According to DFT (r2SCAN), nickel (Fm-3m) (ε_biax = -1.5% in the (001) plane) has a net magnetic moment of 0.71 μB per atom. Experiment gives unstrained Ni (Fm-3m) a saturation moment per atom of 0.6 μB (bulk).
At the PBE+U level, sodium manganese dioxide (P-1) shows a net magnetic moment of 0.00 μB per atom.
At the DFT (PBEsol) level, manganese nickel nitride (P4/mmm) (+1% [110] uniaxial strain, lateral dimensions fixed) shows a net magnetic moment of 0.92 μB per atom.
According to DFT (PBEsol), MnCoS2 (R-3m) (constrained to the FeCoS2 lattice) has a net magnetic moment of 1.04 μB per atom.
At the DFT (PBE) level, CrCdSTe (P3m1) shows a net magnetic moment of 0.86 μB per atom.
According to PBE+U, Li2FeCrF7 (Imm2) has a net magnetic moment of 0.09 μB per atom.
At the DFT (PBEsol) level, MoMn (Cmmm) (-0.5% uniaxial strain parallel to [100]) shows a net magnetic moment of 0.66 μB per atom.
At the PBE+rVV10L level, WV2ReS8 (P-6m2) shows a net magnetic moment of 0.12 μB per atom.
According to DFT (LDA), HgMn3Te4 (P-3m1) has a net magnetic moment of 1.31 μB per atom.
According to DFT (r2SCAN), NbMo2ReS8 (P-6m2) (ε_biax = -1% in the (0001) plane) has a net magnetic moment of 0.04 μB per atom.
According to DFT (PBEsol), NbVO4 (Pmn21) (+2.25% uniaxial strain parallel to [010]) has a net magnetic moment of 0.32 μB per atom.
According to DFT (r2SCAN), Co3Ni2Cu3Al8 (Pmm2) has a net magnetic moment of 0.11 μB per atom.
At the r²SCAN+rVV10 level, CoZnTe2 (R3m) shows a net magnetic moment of 0.57 μB per atom.
At the PBE+D3(BJ) level, HfVSe4 (P2/m) (ε_biax = +1.5% in the (100) plane) shows a net magnetic moment of 0.19 μB per atom.
According to DFT (LDA), MnFePtNi (P4mm) (ε_biax = +1.5% in the (100) plane) has a net magnetic moment of 0.00 μB per atom.
At the DFT (LDA) level, FeCoB (Ima2) (+1.5% biaxial strain in the (001) plane, other dimensions held) shows a net magnetic moment of 0.92 μB per atom.